DFT results

Formula, Space group, Case, Theory, Remark, "dE_f/dε_∥ ((001) biaxial strain, tension positive, charge state +1, E_F = E_VBM) [meV/%]", "Rate of change of formation energy with axial tensile strain, stress applied along [100] only, charge +1, electron chemical potential at the valence band maximum [meV/%]"
monoclinic HfO2, "P21/c, monoclinic", "ruthenium dopant on a hafnium site, most favourable atomic arrangement for each defect charge", r2SCAN meta-GGA, the supercell may bias an open shell's anisotropy; not checked against measurements, 135, 46